First-principles data

In$_5$N$_3$As$_2$ [#5]
functional: HSE06 hybrid DFT
formation energy: 0.0 eV/atom